Within r2SCAN, TiNiIrAl [F-43m] is found to have a sizes of spin moments (with spin-orbit coupling, Ni) of 0.74 μB.
Within r2SCAN, WCoNi4 intermetallic [C2/m, No. 12] is found to have a sizes of spin moments (with spin-orbit coupling, Co) of 1.92 μB and a net spin moment (with spin-orbit coupling) of 3.07 μB per formula unit.
NpLiNSe [R-3m, No. 166] was studied in r2SCAN, where its sizes of spin moments (with spin-orbit coupling, Np) equals 2.40 μB.
Within r2SCAN, mercury indium fluoride (HgInF6) [P-1, No. 2] is found to have a sizes of spin moments (with spin-orbit coupling, Hg) of 0.33 μB.
Within r²SCAN+U, lead actinium copper fluoride (PbAcCu2F8) [I-4, No. 82] is found to have a sizes of spin moments (with spin-orbit coupling, Cu) of 0.42 μB and a net spin moment (with spin-orbit coupling) of 0.99 μB per formula unit.
CmAt3 [R-3, No. 148] was studied in r²SCAN+rVV10, where its sizes of spin moments (with spin-orbit coupling, Cm) equals 6.69 μB.
Within r2SCAN, Fe2Ni5Ir2 intermetallic [C2/m, No. 12] is found to have a sizes of spin moments (with spin-orbit coupling, Fe) of 3.09 μB, a sizes of spin moments (with spin-orbit coupling, Ni) of 0.83 μB, a sizes of spin moments (with spin-orbit coupling, Ir) of 0.42 μB and a net spin moment (with spin-orbit coupling) of 10.70 μB per formula unit.
HfFeGe [I4/mmm] was studied in r2SCAN, where its sizes of spin moments (with spin-orbit coupling, Fe) equals 2.77 μB and its net spin moment (with spin-orbit coupling) equals 2.60 μB per formula unit.
K3BiNi2O6 [C2/m] was studied in r²SCAN+U, where its sizes of spin moments (with spin-orbit coupling, Ni) equals 1.71 μB.
Within r²SCAN+rVV10, cerium vanadium antimonide (CeVSb3) [Pbcm, No. 57] is found to have a sizes of spin moments (with spin-orbit coupling, Ce) of 0.90 μB, a sizes of spin moments (with spin-orbit coupling, V) of 2.01 μB and a net spin moment (with spin-orbit coupling) of 0.43 μB per formula unit.
tungsten cobalt aluminum carbide (W9CoAl3C3) [P6_3/mmc, No. 194] was studied in r2SCAN, where its sizes of spin moments (with spin-orbit coupling, Co) equals 1.10 μB.
Within r2SCAN, chromium tin selenide (CrSnSe3) [R-3, No. 148] is found to have a sizes of spin moments (with spin-orbit coupling, Cr) of 2.79 μB and a net spin moment (with spin-orbit coupling) of 2.42 μB per formula unit.
Within r2SCAN, MnRuPdSn intermetallic [I-4m2, No. 119] is found to have a sizes of spin moments (with spin-orbit coupling, Mn) of 3.98 μB.
CrMnSbF6 [C2/c, No. 15] was studied in r²SCAN+U, where its sizes of spin moments (with spin-orbit coupling, Mn) equals 4.22 μB, its sizes of spin moments (with spin-orbit coupling, Cr) equals 3.05 μB and its sizes of spin moments (with spin-orbit coupling, Sb) equals 0.18 μB.
hafnium manganese germanide (HfMnGe) [Pnma, No. 62] was studied in r2SCAN, where its sizes of spin moments (with spin-orbit coupling, Mn) equals 3.31 μB.
bismuth iron titanium oxide (Bi2FeTiO6) [Pm, No. 6] was studied in r²SCAN+U, where its sizes of spin moments (with spin-orbit coupling, Fe) equals 3.27 μB.
Within r²SCAN+rVV10, CeAmSe3 [Cmcm] is found to have a sizes of spin moments (with spin-orbit coupling, Ce) of 0.66 μB, a sizes of spin moments (with spin-orbit coupling, Am) of 5.98 μB and a net spin moment (with spin-orbit coupling) of 6.83 μB per formula unit.
CuCeOTe [P2_1/m, No. 11] was studied in r2SCAN, where its sizes of spin moments (with spin-orbit coupling, Ce) equals 0.92 μB and its net spin moment (with spin-orbit coupling) equals 0.99 μB per formula unit.
RbLiMn2I8 [P-3] was studied in r²SCAN+U+rVV10, where its sizes of spin moments (with spin-orbit coupling, Mn) equals 4.36 μB and its net spin moment (with spin-orbit coupling) equals 8.26 μB per formula unit.
cesium potassium uranium fluoride (Cs2KUF8) [I-4m2, No. 119] was studied in r²SCAN+U, where its sizes of spin moments (with spin-orbit coupling, U) equals 0.77 μB and its net spin moment (with spin-orbit coupling) equals 0.90 μB per formula unit.
C10H8Br2CuI2N2 [C2/c, No. 15] was studied in r²SCAN+rVV10, where its sizes of spin moments (with spin-orbit coupling, Cu) equals 0.52 μB.
Within r²SCAN+U, Co3TeO8 [R-3m] is found to have a sizes of spin moments (with spin-orbit coupling, Co) of 0.18 μB and a net spin moment (with spin-orbit coupling) of 1.00 μB per formula unit.
Within r²SCAN+rVV10, RbYPuBr6 [P-31c] is found to have a sizes of spin moments (with spin-orbit coupling, Pu) of 5.28 μB and a net spin moment (with spin-orbit coupling) of 5.86 μB per formula unit.
Within r2SCAN, TaFeIrZn intermetallic [F-43m, No. 216] is found to have a sizes of spin moments (with spin-orbit coupling, Fe) of 2.37 μB and a sizes of spin moments (with spin-orbit coupling, Ir) of 0.19 μB.